DFT results

r2SCAN+rVV10 run on AuGeTe (P213) finished: ρ_calc = 9.48 g/cm3, formation energy ΔEcp relative to the most competing phases = 17 meV per atom, cohesive energy (E_coh) = 3.47 eV atom⁻¹, D(EF) = 0.42 per eV per atom
r2SCAN, with a whole hole run on ScTi2N3 (P-3m1), element: N, hole: whole finished: first-inflection energy of the nitrogen K absorption edge with a full 1s core hole = 397.4 eV, N K-edge first-peak energy with a full core hole = 398.8 eV, absorption cross-section at the first N K-edge peak with a full core hole = 1.507 Mb, energy of the strongest N K-edge peak (full core hole) = 398.8 eV